Calculated properties

aqueous cleavage of the Ga-O bond of Ga(OH)2(H2O)-OIn(OH)2(H2O) (a cluster model of an oxide of In, Ga, Zn or Sn, such as IGZO or ITO) by HF with H3O⁺, reactants plus 3 explicit H2O, preformed etchant complex conc. 1 M, incoming group attaches to the metal first by ωB97M-V/SMD//B3LYP-D4 (remark: this method missed its lab check; includes the metal's uptake of water; the metal may hold too few waters; forms with a further bridge, which can be much lower, were left out) -> electronic energy change from the separated reactants to the first transition state (forming the Ga-F bond) -174.5 kJ mol⁻¹, electronic energy change from separated reactants to the intermediate in which the metal has gained a ligand other than water and the bond is still intact -205.8 kJ mol⁻¹, ΔE_elec of the Ga–O bond-breaking transition state TS2 vs. separated reactants -171.7 kJ mol⁻¹, E_elec(PC) rel. to isolated reactants -191.9 kJ mol⁻¹
TiSi (Pnma), Fe-for-Ti substitution by optB86b-vdW on r2SCAN geometries (remark: not checked against measurements) -> dissolution energy of Fe with elemental bulk Fe and Ti as reference states 2.19 eV